Simulation summary

[optPBE-vdW] magnesium zinc sulfide Mg3ZnS4 in R-3m: computed minimum direct energy gap = 2.087 eV
[TM] Al6PAs5 in P-4m2: volume = 22.2 Å3/atom